Calculated properties

Within HSE06, CoMnNi2Te8 (C2/m, no. 12) (remark: not the ground state; doubtful: it includes the strain energy of another functional's geometry) is found to have a ΔE_mix vs. P2/m CoNiTe4 and P2/m MnNiTe4 of 12.51 meV per atom.

MgBi4O8 (P-1) (-1% biaxial strain in the (001) plane) was studied in GW (G0W0@HSE06), where its calculated minimum vertical band gap equals 2.634 eV.

BaBr2H6Sr3 (Cm, no. 8) was studied in PBEsol, where its directional harmonic mean hole mass ⟨1/mh*⟩⁻¹ equals 0.297 mₑ, its Hill shear modulus equals 21.92 GPa, its polycrystalline Young's modulus (Hill) equals 54.97 GPa, its highest Γ-point phonon frequency of the simulation cell equals 1033 1/cm, its ΔE_mix vs. P-3m1 Ba2H3Br and P-3m1 Sr2H3Br equals 6.345 meV per atom and its νH equals 0.254.

Within PET-OMat-S (machine-learned potential), MgAl2Se4 (I-4) is found to have a single-crystal elastic constant C44 of 29.99 GPa, a νH of 0.252, a polycrystalline longitudinal sound velocity of 4.101 km s⁻¹, a shear sound speed (polycrystalline) of 2.362 km s⁻¹ and a Debye temperature ΘD from the average sound velocity of 263.0 K.

Within r2SCAN, Cl2Na (I4/mmm, no. 139) is found to have a total (electronic + ionic) dielectric constant of 5.8.

Within PBEsol, As2SSe3Sr (P1, no. 1) is found to have a CBM effective mass of 0.23 mₑ.

Cu4LiNb (F-43m, no. 216) was studied in r²SCAN-L, where its volume equals 13.3 Å³/atom.

Within PET-OMAD-S (machine-learned potential), GeHf (Fm-3m, no. 225) is found to have a νH of 0.286, a polycrystalline longitudinal sound velocity of 4.327 km s⁻¹, a shear sound speed (polycrystalline) of 2.371 km s⁻¹ and a Debye temperature ΘD from the average sound velocity of 293.4 K.

HgSnSe (Cmme) was studied in r2SCAN, where its largest Hg–ligand distance in the first coordination shell equals 3.629 angstrom.

L10 AuCu (P4/mmm, no. 123) (uniaxial strain ε = +1% along [110]) was studied in r2SCAN, where its mean density of states in a window of roughly ±0.2 eV centred on EF equals 0.289 states/eV per atom, its mean carrier speed at the Fermi energy equals 10.01 10⁵ m/s, its E_strained − E_unstrained equals 0.363 meV per atom and its uniaxial stress σ (positive in tension) equals 0.728 GPa.

Within HSE06, K2S2O5 (P21/m) (-2.25% biaxial strain in the (001) plane, other dimensions held) is found to have a wavenumber of the lowest-lying optical phonon at the Brillouin zone centre (negative if imaginary) of 55.44 1/cm.

InO (I4/mmm) was studied in HSE06, where its calculated minimum vertical band gap equals 1.618 eV.